DFT results

Compound & Symmetry & Theory & Result & expt. \\
\hline
Na4(O2)F5 & C2/m, monoclinic & r²SCAN shifted to the HSE06 gap & static index of refraction (electronic only) 1.71; electronic part of the relative permittivity (εel) 2.92; 589 nm refractive index 1.93; optical birefringence (λ → ∞) 0.336; birefringence Δn at 589 nm 0.404; threshold energy for direct absorption of 1 per micrometer 2.30 eV & - \\
AgMgCrCl6 & P-31c, trigonal & r²SCAN+U shifted to the HSE06 gap & static index of refraction (electronic only) 1.92; electronic part of the relative permittivity (εel) 3.68; 589 nm refractive index 1.99; optical birefringence (λ → ∞) 0.005; birefringence Δn at 589 nm 0.002; νd 16 & - \\
Mg2BrCl3 & R-3m, rhombohedral & r²SCAN+rVV10 shifted to the HSE06 gap & static index of refraction (electronic only) 1.74; electronic part of the relative permittivity (εel) 3.03; 589 nm refractive index 1.76; optical birefringence (λ → ∞) 0.021; birefringence Δn at 589 nm 0.022; νd 48 & - \\
C5H12N2O & C2/c, monoclinic & r²SCAN+rVV10 shifted to the HSE06 gap & static index of refraction (electronic only) 1.61; electronic part of the relative permittivity (εel) 2.59; 589 nm refractive index 1.63; optical birefringence (λ → ∞) 0.136; birefringence Δn at 589 nm 0.147; νd 52 & - \\
Cs3CdGe2Br9 & P-3m1 & r²SCAN+rVV10 shifted to the HSE06 gap & static index of refraction (electronic only) 2.26; electronic part of the relative permittivity (εel) 5.11; 589 nm refractive index 2.70; optical birefringence (λ → ∞) 0.009; birefringence Δn at 589 nm 0.307; threshold energy for direct absorption of 1 per micrometer 2.12 eV & - \\
NH4Fe3(SO4)2(OH)6 & C2 & r²SCAN+U+rVV10 shifted to the HSE06 gap & static index of refraction (electronic only) 1.77; electronic part of the relative permittivity (εel) 3.12; 589 nm refractive index 1.81; optical birefringence (λ → ∞) 0.054; birefringence Δn at 589 nm 0.069; νd 22 & NH4Fe3(SO4)2(OH)6 (ammoniojarosite, R-3m): refractive index 1.8 (at 589 nm) \\
ZnMnSiO5 & P-1 & r²SCAN+U shifted to the HSE06 gap & static index of refraction (electronic only) 2.13; electronic part of the relative permittivity (εel) 4.53; 589 nm refractive index 2.23; optical birefringence (λ → ∞) 0.098; birefringence Δn at 589 nm 0.135; νd 14 & - \\
Ag(VO)2(PO4)2 & P21/c, monoclinic & r²SCAN+U shifted to the HSE06 gap & static index of refraction (electronic only) 2.01; electronic part of the relative permittivity (εel) 4.04; 589 nm refractive index 2.21; optical birefringence (λ → ∞) 0.129; birefringence Δn at 589 nm 0.253; threshold energy for direct absorption of 1 per micrometer 2.10 eV & - \\
RbNaFeBr4 & P21, monoclinic & r²SCAN+U+rVV10 shifted to the HSE06 gap & static index of refraction (electronic only) 1.74; electronic part of the relative permittivity (εel) 3.02; 589 nm refractive index 1.77; optical birefringence (λ → ∞) 0.013; birefringence Δn at 589 nm 0.015; νd 29 & - \\
LaPrO2Te & I4mm, tetragonal & r²SCAN shifted to the HSE06 gap & static index of refraction (electronic only) 2.46; electronic part of the relative permittivity (εel) 6.06; 589 nm refractive index 2.63; optical birefringence (λ → ∞) 0.162; birefringence Δn at 589 nm 0.236; νd 10 & - \\
K5CmO5 & C2/m, monoclinic & r²SCAN shifted to the HSE06 gap & static index of refraction (electronic only) 1.89; electronic part of the relative permittivity (εel) 3.58; 589 nm refractive index 2.25; optical birefringence (λ → ∞) 0.221; birefringence Δn at 589 nm 0.503; threshold energy for direct absorption of 1 per micrometer 2.00 eV & - \\
C21H28N2O6 & P1, triclinic & r²SCAN+rVV10 shifted to the HSE06 gap & static index of refraction (electronic only) 1.70; electronic part of the relative permittivity (εel) 2.90; 589 nm refractive index 1.75; optical birefringence (λ → ∞) 0.245; birefringence Δn at 589 nm 0.327; νd 15 & - \\